Simulation summary

reaction Ni(acac)* → Ni(CH3C(O)CHC(CH2)O)* + H* on Ni/Si-terminated NiSi(111), acac: acetylacetonate; harmonic transition-state theory on r²SCAN+rVV10//rev-vdW-DF2 (remark: the same calculation in rev-vdW-DF2 missed its lab check on barriers; the barrier may be far too high, as the path may not begin at the reactant's lowest pose); 200 °C forward rate constant, log10(k/s⁻¹): 0.5; 300 °C forward rate constant, log10(k/s⁻¹): 2.7; 400 °C forward rate constant, log10(k/s⁻¹): 4.2; 300 °C reverse rate constant per site at unit coverages, log10(k/s⁻¹): 0.7
amorphous InGaZnO4 (cooled at 3 K/ps), Ga atom (bonded to 4 O; 3.92 Å from the defect) at an O vacancy (charge 0; the missing O was bonded to 1 Ga and 2 Zn; nearest metals Zn at 1.5 Å, Ga at 1.7 Å, Zn at 1.9 Å, Zn at 3.2 Å and Zn at 3.5 Å); r²SCAN (remark: not checked against measurements; a learned potential made the glass; with the core hole its sign may differ); initial-state chemical shift of the Ga 1s binding energy from its mean in the defect-free film: 0.41 eV; initial-state ΔBE(Ga 1s) vs. the same atom without the defect: -0.12 eV
CH3O* → HCHO* + H* on C49 TiSi2(021) (Si-terminated, a < c < b setting); RPBE//rev-vdW-DF2 (remark: not checked against measurements; the surface itself rearranges); energy change of the surface reaction, each species adsorbed on its own: 0.57 eV
SiMe3Cl adsorbed on bare rutile TiO2(110), coverage 0.87 per nm², intact; ωB97M-V//r²SCAN+rVV10 (remark: not checked against measurements; depends on the slab's thickness; at best metastable, as a reacted form is lower in r2SCAN+rVV10); electronic adsorption energy ΔE_ads, exothermic negative: -1.00 eV
amorphous In-Ga-Zn oxide (In:Ga:Zn = 3:1:1), O atom (bonded to 4 In; 3.58 Å from the defect) at an O vacancy holding one H (charge +1; as H on metal; the missing O was bonded to 2 In and 2 Zn; nearest metals Zn at 2.0 Å, In at 2.1 Å, In at 2.4 Å, Zn at 2.6 Å and Zn at 3.1 Å); HSE06 on r²SCAN geometries (remark: such values missed their lab check; a learned potential made the glass); ¹⁷O QCC (C_Q): 2.00 MHz
cluster of 5 Cu atoms on the bare monoclinic HfO2(-111) surface, lowest-energy structure found, unreacted with the surface; PBEsol (remark: the same calculation in r2SCAN+rVV10 missed its lab check); energy gain per atom on clustering of isolated adatoms (positive if clustering is favourable): 1.27 eV; energy to remove one atom from the cluster as an isolated adatom: 1.66 eV; E_form per atom (vs. bulk metal): 1.34 eV; average binding energy per atom of the supported cluster, free-atom reference (positive = bound): 2.74 eV; splitting energy into 3-atom + 2-atom adsorbed clusters: 1.55 eV
otherwise H-terminated Si(001)-2×1, gain peak (mostly the symmetric Ge-H stretch of GeH3 bonded to Ge) in the infrared difference spectrum (after less before, reacting groups only, field normal to the surface, 20 cm-1 line width) of the step GeH4(g) → GeH3* + H* (at the two atoms of one dimer (bare Si and bare Ge)), computational cell 2.4 nm² in area; r²SCAN+rVV10 (remark: not checked against measurements; this method's intensities are noisy on Si and Ge, and weak ones by twofold or more; the product may have lower forms); infrared intensity per cell of a single line as high as the gain peak: 30 km/mol
an isolated pair of neutral Mn and Nb atoms, lowest electronic state found, relative to the separate atoms; scalar-relativistic Hartree-Fock (remark: not checked against measurements); energy relative to the separated atoms at R = 1.2 Å: 40.20 eV; energy relative to the separated atoms at R = 1.3 Å: 26.49 eV; energy relative to the separated atoms at R = 1.4 Å: 18.02 eV; energy relative to the separated atoms at R = 1.5 Å: 12.72 eV; energy relative to the separated atoms at R = 1.6 Å: 9.251 eV; energy relative to the separated atoms at R = 1.8 Å: 4.997 eV
wurtzite-structure Zn0.67Mg0.33O with 2.08% cation-site occupancy by tin and 2.08% charge-compensating metal-site vacancies, σ = 0, monodomain, single SQS configuration, Zn30Mg16SnO48; LDA (remark: the same calculation in r2SCAN+rVV10 missed its lab check; linear only in small strains; functionals disagree widely); piezoelectric strain coefficient d33,f of a laterally clamped film, along c: 29.28 pm/V
amorphous SiO2 with 4.1 OH per nm², reaction C11H19O2* + H2O → Hthd + OH* at a full inhibitor layer of 2,2,6,6-tetramethyl-3,5-heptanedione (enol) (bound by Hthd + OH* → C11H19O2* + H2O; 1.4 per nm²), 1.45 nm² cell, gas at 10 Pa; transition-state theory on optB88-vdW//r²SCAN+rVV10 (remark: r2SCAN+rVV10 missed its lab check on layers' densities and losses; one patch of a glass that a learned potential made; the reference surface relaxed to a lower form; the slab has a lower form); Arrhenius activation energy at 250 °C, relative to the adsorbed state: 1.11 eV; log10 of the first-order rate constant for reaction of the adsorbed species, in s⁻¹, at 250 °C: 0.5; base-10 logarithm of the reverse rate coefficient in s⁻¹ at 250 °C: 2.1; −kB d ln k_des/d(1/T) of the gaseous product at 250 °C: 0.90 eV; log10 of the first-order rate constant for desorption of the gaseous product in s⁻¹ at 250 °C: 9.5; log10 of the reaction probability per surface collision at 250 °C: -11.5
gas-phase ion-pair formation e⁻ + SiMe2(tBu) → SiMe2⁻ + tBu⁺ + e⁻; CCSD(T)//ωB97X-D3(BJ) (remark: not checked against measurements); thermodynamic energy threshold E_thr at 0 K: 8.67 eV
amorphous Ru50Ti50 with one added Cu atom, largest interstitial voids as initial sites, relaxed, arithmetic mean over sites; RPBE on r²SCAN geometries (remark: not checked against measurements; a learned potential made the glass; some hops don't start from their lowest state; the glass settled further at some sites); E_sol at the saddle point of the easiest hop, referenced to bulk Cu: 1.21 eV
Si2H6(ads) on Cl-precovered Rh(111) with an Cl areal density of 6.0 × 10^14 cm⁻², slab area 1.01 × 10⁻¹⁴ cm² per cell; rev-vdW-DF2 (remark: this method missed its lab check on clean surfaces; it may split as it lands); adsorbate binding energy (negative = attractive): -0.33 eV
the reaction Mo((CH3)3CN)2(N(CH3)2)* → Mo((CH3)3CN)(N(CH3)2)* + (CH3)3CN* on Mo/N-terminated β-Mo2N(001); harmonic transition-state theory on optB88-vdW//rev-vdW-DF2 (remark: the same calculation in rev-vdW-DF2 missed its lab check on barriers; the program warned about an electronic state; the barrier may be too low, as DFT didn't follow the whole path); 200 °C forward rate constant, log10(k/s⁻¹): 1.9; 300 °C forward rate constant, log10(k/s⁻¹): 3.9; 400 °C forward rate constant, log10(k/s⁻¹): 5.3; 300 °C reverse rate constant per site at unit coverages, log10(k/s⁻¹): 2.5
Si segregant at the Σ3 (112)[1-10] STGB in bcc Mo, substituted for Mo where the boundary is most open, one solute atom per 0.73 nm² of grain boundary; r²SCAN (remark: this method missed its lab check); solute binding energy relative to a substitutional site in bulk Mo, negative if bound: -0.02 eV
cubic diamond (C), palladium at an interstitial site (Pd(i)); r²SCAN (remark: this charge state isn't settled); shortest Pd–C bond length, q = +2: 1.80 Å; shortest Pd–C bond length, q = +1: 1.79 Å; shortest Pd–C bond length, q = -2: 1.80 Å